compound, space group, functional, enthalpy of formation [eV/atom]
LiGeSeS, P-1, HSE06, -0.7
Ba2AlSe3, R-3c, r2SCAN+rVV10, -1.8